First-principles data

compound & system & method & remark & result \\
\hline
OSG network (SiCOH) of composition Si27C18O45H54 with 1.5 silicon atoms per CH3 group & reaction Si-CH3 + HBr → Si-Br + CH4 of one molecule with one Si-CH3 bond, one bond selected for low E_product, r = 1.85 Å, θ(Si–C–X) = 111°/111°/111°, nearest neighbors of attacked Si: 3 O and 1 C, of leaving C: 3 H and 1 Si & transition-state theory on r²SCAN+rVV10 & not checked against measurements; the glass is a bond-switching model; no tunnelling or back reaction & log10 of the prefactor in s⁻¹ (including the zero-point term, 25 °C) 12.1; log10 of the rate constant in s⁻¹ (once the molecule is beside the bond, 400 °C) 0.3; log10 of the rate per bond in s⁻¹ (in equilibrium with the gas at 1 bar, 400 °C) -6.6; log10 of the prefactor in s⁻¹ (including the zero-point term, 400 °C) 12.4; log10 of the rate constant in s⁻¹ (once the molecule is beside the bond, 900 °C) 5.5; log10 of the rate per bond in s⁻¹ (in equilibrium with the gas at 1 bar, 900 °C) -1.4 \\
amorphous organosilicate dielectric (SiCOH) with a CH2 bridge fraction of 0.25 (model composition Si32C16O48H32) & reaction Si-C + HF → Si-F + H-C of one molecule with one Si-C bond, at one 1.85 Å Si–C linkage selected for a low-energy saddle point, target Si bonded to 2 O and 2 C, leaving C to 2 H and 2 Si, with Si–C–X angles of 107°, 108° and 120° & transition-state theory on r²SCAN+rVV10 & not checked against measurements; the glass is a bond-switching model; no tunnelling or back reaction & log10 of the prefactor in s⁻¹ (including the zero-point term, 25 °C) 13.5; log10 of the rate constant in s⁻¹ (once the molecule is beside the bond, 400 °C) 0.7; log10 of the rate per bond in s⁻¹ (in equilibrium with the gas at 1 bar, 400 °C) -2.3; log10 of the prefactor in s⁻¹ (including the zero-point term, 400 °C) 12.7; log10 of the rate constant in s⁻¹ (once the molecule is beside the bond, 900 °C) 5.5; log10 of the rate per bond in s⁻¹ (in equilibrium with the gas at 1 bar, 900 °C) 1.1 \\
carbon-doped oxide (SiCOH) with one CH3 for every three Si (amorphous Si30C10O55H30 model) & reaction Si-O + NH3 → Si-NH2 + H-O of one molecule with one Si-O bond, at a typical Si–O–Si linkage of 137°, breaking bond 1.62 Å, target Si bonded to 4 O, leaving O to 2 Si & transition-state theory on r²SCAN+rVV10 & not checked against measurements; the glass is a bond-switching model; no tunnelling or back reaction & log10 of the prefactor in s⁻¹ (including the zero-point term, 900 °C) 11.6 \\
amorphous silicon oxycarbide with 9% C and no H (modelled as Si42C10O64) & reaction Si-O + NH3 → Si-NH2 + H-O of one molecule with one Si-O bond, at one 1.61 Å bond picked as typical, with the attacked Si bonded to 4 O, and the leaving O to 2 Si at an angle of 129° to the bond & transition-state theory on r²SCAN+rVV10 & not checked against measurements; the glass is a bond-switching model; the attacked bond doesn't fully break; no tunnelling or back reaction & log10 of the prefactor in s⁻¹ (including the zero-point term, 25 °C) 11.8; log10 of the rate constant in s⁻¹ (once the molecule is beside the bond, 400 °C) -4.9; log10 of the rate per bond in s⁻¹ (in equilibrium with the gas at 1 bar, 400 °C) -7.7; log10 of the prefactor in s⁻¹ (including the zero-point term, 400 °C) 11.0; log10 of the rate constant in s⁻¹ (once the molecule is beside the bond, 900 °C) 1.6; log10 of the rate per bond in s⁻¹ (in equilibrium with the gas at 1 bar, 900 °C) -2.2 \\
amorphous Si30B8O72 (borosilicate glass, 4 B : 15 Si) & reaction B-O + HF → B-F + H-O of one molecule with one B-O bond, for cleavage of one typical 1.36 Å bond between the B under attack (bound to 3 O) and the departing O (bound to 1 B and 1 Si, bond angle 143°) & transition-state theory on r²SCAN+rVV10 & not checked against measurements; the glass is a bond-switching model; no tunnelling or back reaction & log10 of the prefactor in s⁻¹ (including the zero-point term, 25 °C) 13.3; log10 of the rate constant in s⁻¹ (once the molecule is beside the bond, 400 °C) 4.4; log10 of the rate per bond in s⁻¹ (in equilibrium with the gas at 1 bar, 400 °C) 0.7; log10 of the prefactor in s⁻¹ (including the zero-point term, 400 °C) 12.4; log10 of the rate constant in s⁻¹ (once the molecule is beside the bond, 900 °C) 7.5; log10 of the rate per bond in s⁻¹ (in equilibrium with the gas at 1 bar, 900 °C) 2.8 \\
glassy ZrSiO4 & reaction Si-O + H2O → Si-OH + H-O of one molecule with one Si-O bond, for cleavage of one typical 1.58 Å bond between the Si under attack (bound to 4 O) and the departing O (bound to 1 Si and 1 Zr, bond angle 140°) & transition-state theory on r²SCAN+rVV10 & not checked against measurements; a learned potential made the glass; other bonds change too; includes the molecule's move from another atom, where it may react more easily; the attacked bond doesn't fully break; no tunnelling or back reaction & log10 of the prefactor in s⁻¹ (including the zero-point term, 25 °C) 14.7; log10 of the prefactor in s⁻¹ (including the zero-point term, 400 °C) 13.7; log10 of the prefactor in s⁻¹ (including the zero-point term, 900 °C) 13.4 \\
hydrogenated a-SiCN containing 39 atom % H (Si36N22C28H54 supercell) & reaction Si-CH3 + HBr → Si-Br + CH4 of one molecule with one Si-CH3 bond, at one representative 1.87 Å Si–C bond, attacked Si coordinated by 1 H and 3 C, leaving C by 3 H and 1 Si at 105°, 113° and 114° to that bond & transition-state theory on r²SCAN+rVV10 & not checked against measurements; the glass is a bond-switching model; a higher saddle may lie on the way; no tunnelling or back reaction & log10 of the prefactor in s⁻¹ (including the zero-point term, 900 °C) 12.3 \\
a-Si:H with 10 at.% H (H12Si108 model) & reaction Si-H + H2 → Si-H + H2 of one molecule with one Si-H bond, at one 1.5 Å bond picked for a low transition state, with the attacked Si bonded to 1 H and 3 Si, and the leaving H to 1 Si & transition-state theory on r²SCAN+rVV10 & not checked against measurements; a learned potential made the glass; other bonds change too; the highest of 2 saddles; a higher saddle may lie on the way; no tunnelling or back reaction & log10 of the prefactor in s⁻¹ (including the zero-point term, 25 °C) 13.8; log10 of the rate constant in s⁻¹ (once the molecule is beside the bond, 400 °C) 7.9; log10 of the prefactor in s⁻¹ (including the zero-point term, 400 °C) 13.2; log10 of the rate constant in s⁻¹ (once the molecule is beside the bond, 900 °C) 10.0; log10 of the prefactor in s⁻¹ (including the zero-point term, 900 °C) 13.0 \\
amorphous phosphosilicate with a 1:8 phosphorus-to-silicon atom ratio (represented by Si32P4O74) & reaction P=O + HF → P(F)-OH of one molecule with one P=O bond, single site picked for low TS energy, d(P=O) = 1.46 Å, attacked P coordination 4 O, double-bond O coordination 1 P & transition-state theory on r²SCAN+rVV10 & not checked against measurements; the glass is a bond-switching model; other bonds change too; the highest of 2 saddles; rough, as the saddle's unstable mode wasn't resolved; no tunnelling or back reaction & log10 of the prefactor in s⁻¹ (including the zero-point term, 900 °C) 12.2 \\
SiOₓ glass (x = 1.75, simulated as Si40O70) & reaction Si-O + H2O → Si-OH + H-O of one molecule with one Si-O bond, at one 1.64 Å bond picked for a low transition state and for a low product, with the attacked Si bonded to 3 O and 1 Si, and the leaving O to 2 Si at an angle of 139° to the bond & transition-state theory on r²SCAN+rVV10 & not checked against measurements; the glass is a bond-switching model; no tunnelling or back reaction & log10 of the prefactor in s⁻¹ (including the zero-point term, 25 °C) 12.7; log10 of the rate constant in s⁻¹ (once the molecule is beside the bond, 400 °C) 5.5; log10 of the rate per bond in s⁻¹ (in equilibrium with the gas at 1 bar, 400 °C) 2.0; log10 of the prefactor in s⁻¹ (including the zero-point term, 400 °C) 11.8; log10 of the rate constant in s⁻¹ (once the molecule is beside the bond, 900 °C) 7.9; log10 of the rate per bond in s⁻¹ (in equilibrium with the gas at 1 bar, 900 °C) 3.4 \\
borophosphosilicate glass with three B and two P to 14 Si (modelled as Si28B6P4O75) & reaction B-O + H2 → B-H + H-O of one molecule with one B-O bond, at one 1.36 Å bond picked for a low product, with the attacked B bonded to 3 O, and the leaving O to 1 B and 1 Si at an angle of 149° to the bond & transition-state theory on r²SCAN+rVV10 & not checked against measurements; the glass is a bond-switching model; no tunnelling or back reaction & log10 of the prefactor in s⁻¹ (including the zero-point term, 900 °C) 10.4 \\
silicon-rich amorphous SiN:H containing 13 at.% hydrogen (modeled as Si52N56H16) & reaction Si-N + HF → Si-F + H-N of one molecule with one Si-N bond, single site chosen for low TS energy: bond length 1.78 Å, attacked Si bound to 3 N and 1 Si, leaving N bound to 3 Si, Si–N–Si angles of 103° and 113° to the reacting bond & transition-state theory on r²SCAN+rVV10 & not checked against measurements; the glass is a bond-switching model; the attacked bond doesn't fully break; no tunnelling or back reaction & log10 of the prefactor in s⁻¹ (including the zero-point term, 25 °C) 13.5; log10 of the rate constant in s⁻¹ (once the molecule is beside the bond, 400 °C) 10.6; log10 of the rate per bond in s⁻¹ (in equilibrium with the gas at 1 bar, 400 °C) 7.9; log10 of the prefactor in s⁻¹ (including the zero-point term, 400 °C) 12.7; log10 of the rate constant in s⁻¹ (once the molecule is beside the bond, 900 °C) 11.3; log10 of the rate per bond in s⁻¹ (in equilibrium with the gas at 1 bar, 900 °C) 7.0 \\
methylated silica glass (SiCOH) with equal numbers of methyl groups and Si atoms (simulation cell Si22C22O33H66) & reaction Si-O + NH3 → Si-NH2 + H-O of one molecule with one Si-O bond, single typical site: bond length 1.63 Å, Si under attack with 3 O and 1 C neighbors, departing O with 2 Si neighbors and a bond angle of 133° & transition-state theory on r²SCAN+rVV10 & not checked against measurements; the glass is a bond-switching model; no tunnelling or back reaction & log10 of the prefactor in s⁻¹ (including the zero-point term, 900 °C) 11.2 \\
glassy MgAl2O4 & reaction Mg-O + H2O → Mg-OH + H-O of one molecule with one Mg-O bond, one representative site: d(Mg–O) = 2.08 Å, attacked Mg neighbors 5 O, leaving O neighbors 1 Al + 3 Mg, ∠Mg–O–X = 89°, 109°, 128° from this bond & transition-state theory on r²SCAN+rVV10 & not checked against measurements; a learned potential made the glass; other bonds change too; includes the molecule's move from another atom, where it may react more easily; no tunnelling or back reaction & log10 of the prefactor in s⁻¹ (including the zero-point term, 25 °C) 14.6; log10 of the prefactor in s⁻¹ (including the zero-point term, 400 °C) 13.7; log10 of the prefactor in s⁻¹ (including the zero-point term, 900 °C) 13.4 \\
amorphous Hf2Si2O5N2 & reaction Si-O + H2O → Si-OH + H-O of one molecule with one Si-O bond, at one 1.59 Å bond picked as typical, with the attacked Si bonded to 4 O, and the leaving O to 1 Si and 1 Hf at an angle of 129° to the bond & transition-state theory on r²SCAN+rVV10 & not checked against measurements; a learned potential made the glass; other bonds change too; includes the molecule's move from another atom, where it may react more easily; the attacked bond doesn't fully break; no tunnelling or back reaction & log10 of the prefactor in s⁻¹ (including the zero-point term, 25 °C) 14.3; log10 of the prefactor in s⁻¹ (including the zero-point term, 400 °C) 13.8; log10 of the prefactor in s⁻¹ (including the zero-point term, 900 °C) 13.6 \\
glassy MgSiO3 & reaction Si-O + NH3 → Si-NH2 + H-O of one molecule with one Si-O bond, Si–O scission at a site chosen as representative, 1.62 Å bond, target Si bound to 4 O, leaving-group O shared by 1 Si and 3 Mg at 80°, 128° and 139° to the cleaved bond & transition-state theory on r²SCAN+rVV10 & not checked against measurements; a learned potential made the glass; other bonds change too; the highest of 3 saddles; includes the molecule's move from another atom, where it may react more easily; no tunnelling or back reaction & log10 of the prefactor in s⁻¹ (including the zero-point term, 25 °C) 14.0; log10 of the prefactor in s⁻¹ (including the zero-point term, 400 °C) 13.4; log10 of the prefactor in s⁻¹ (including the zero-point term, 900 °C) 13.2 \\
amorphous silicon nitride with 20 at.% incorporated H (SiN:H, simulated as Si44N62H26) & reaction Si-H + HF → Si-F + H2 of one molecule with one Si-H bond, at one Si–H bond of length 1.49 Å chosen for an energetically low product, with nearest neighbours 1 H and 3 N for the attacked atom and 1 Si for the leaving atom & transition-state theory on r²SCAN+rVV10 & not checked against measurements; the glass is a bond-switching model; no tunnelling or back reaction & log10 of the prefactor in s⁻¹ (including the zero-point term, 900 °C) 13.7 \\
hydrogenated a-SiC containing 42 atom % H (Si40C44H60 supercell) & reaction Si-Si + NH3 → Si-NH2 + H-Si of one molecule with one Si-Si bond, one 2.47 Å bond screened for low saddle-point energy, nearest neighbours 3 C plus 1 Si for the attacked Si and 3 C plus 1 Si for the leaving Si, whose remaining bonds lie 101°, 110° and 119° from this one & transition-state theory on r²SCAN+rVV10 & not checked against measurements; the glass is a bond-switching model; no tunnelling or back reaction & log10 of the prefactor in s⁻¹ (including the zero-point term, 25 °C) 14.4; log10 of the rate constant in s⁻¹ (once the molecule is beside the bond, 400 °C) 7.6; log10 of the rate per bond in s⁻¹ (in equilibrium with the gas at 1 bar, 400 °C) -7.1; log10 of the prefactor in s⁻¹ (including the zero-point term, 400 °C) 13.6; log10 of the rate constant in s⁻¹ (once the molecule is beside the bond, 900 °C) 9.9; log10 of the rate per bond in s⁻¹ (in equilibrium with the gas at 1 bar, 900 °C) -1.9 \\
glassy HfSiO4 & reaction Si-O + H2 → Si-H + H-O of one molecule with one Si-O bond, at a typical Si–O–Si linkage of 133°, breaking bond 1.62 Å, target Si bonded to 4 O, leaving O to 2 Si & transition-state theory on r²SCAN+rVV10 & not checked against measurements; a learned potential made the glass; no tunnelling or back reaction & log10 of the prefactor in s⁻¹ (including the zero-point term, 25 °C) 10.6; log10 of the prefactor in s⁻¹ (including the zero-point term, 400 °C) 10.6; log10 of the prefactor in s⁻¹ (including the zero-point term, 900 °C) 10.4 \\
amorphous SiOCN with 11% H (modelled as Si40O40N18C10H14) & reaction Si-O + H2 → Si-H + H-O of one molecule with one Si-O bond, at one 1.67 Å bond picked for a low transition state, with the attacked Si bonded to 3 O and 1 C, and the leaving O to 2 Si at an angle of 158° to the bond & transition-state theory on r²SCAN+rVV10 & not checked against measurements; the glass is a bond-switching model; other bonds change too; the highest of 2 saddles; rough, as the saddle's unstable mode wasn't resolved; no tunnelling or back reaction & log10 of the prefactor in s⁻¹ (including the zero-point term, 900 °C) 10.2 \\
amorphous SiO2 containing one OH for every six silicon atoms (simulated as Si36O75H6) & reaction Si-O + HF → Si-F + H-O of one molecule with one Si-O bond, at a typical Si–O–Si linkage of 156°, breaking bond 1.61 Å, target Si bonded to 4 O, leaving O to 2 Si & transition-state theory on r²SCAN+rVV10 & not checked against measurements; the glass is a bond-switching model; rough, as the saddle's unstable mode wasn't resolved; the attacked bond doesn't fully break; no tunnelling or back reaction & log10 of the prefactor in s⁻¹ (including the zero-point term, 25 °C) 12.8; log10 of the rate constant in s⁻¹ (once the molecule is beside the bond, 400 °C) 3.1; log10 of the rate per bond in s⁻¹ (in equilibrium with the gas at 1 bar, 400 °C) -2.5; log10 of the prefactor in s⁻¹ (including the zero-point term, 400 °C) 12.5; log10 of the rate constant in s⁻¹ (once the molecule is beside the bond, 900 °C) 7.0; log10 of the rate per bond in s⁻¹ (in equilibrium with the gas at 1 bar, 900 °C) 0.8 \\
amorphous SiO2 of ordinary density, built by bond switching & reaction Si-O + HF → Si-F + H-O of one molecule with one Si-O bond, at one 1.61 Å bond picked as typical, with the attacked Si bonded to 4 O, and the leaving O to 2 Si at an angle of 141° to the bond & transition-state theory on r²SCAN+rVV10 & not checked against measurements; the glass is a bond-switching model; the highest of 2 saddles; no tunnelling or back reaction & log10 of the prefactor in s⁻¹ (including the zero-point term, 25 °C) 12.8; log10 of the rate constant in s⁻¹ (once the molecule is beside the bond, 400 °C) 1.1; log10 of the rate per bond in s⁻¹ (in equilibrium with the gas at 1 bar, 400 °C) -3.4; log10 of the prefactor in s⁻¹ (including the zero-point term, 400 °C) 12.2; log10 of the rate constant in s⁻¹ (once the molecule is beside the bond, 900 °C) 5.6; log10 of the rate per bond in s⁻¹ (in equilibrium with the gas at 1 bar, 900 °C) 0.4 \\
sp²-bonded amorphous BN & reaction B-N + H2 → B-H + H-N of one molecule with one B-N bond, one 1.51 Å bond screened for low saddle-point and product energies, nearest neighbours 3 N for the attacked B and 3 B for the leaving N, whose remaining bonds lie 105° and 135° from this one & transition-state theory on r²SCAN+rVV10 & not checked against measurements; the glass is a bond-switching model; the highest of 3 saddles; no tunnelling or back reaction & log10 of the prefactor in s⁻¹ (including the zero-point term, 900 °C) 12.7 \\
glassy Al2O3 & reaction Al-O + CH3OH → Al-OCH3 + H-O of one molecule with one Al-O bond, one representative bond of length 1.81 Å between the attacked Al (bound to 4 O) and the departing O (bound to 4 Al, at 105°, 106° and 109° to the bond) & transition-state theory on r²SCAN+rVV10 & not checked against measurements; a learned potential made the glass; other bonds change too; includes the molecule's move from another atom, where it may react more easily; a higher saddle may lie on the way; no tunnelling or back reaction & log10 of the prefactor in s⁻¹ (including the zero-point term, 25 °C) 14.3; log10 of the prefactor in s⁻¹ (including the zero-point term, 400 °C) 13.6; log10 of the prefactor in s⁻¹ (including the zero-point term, 900 °C) 13.4 \\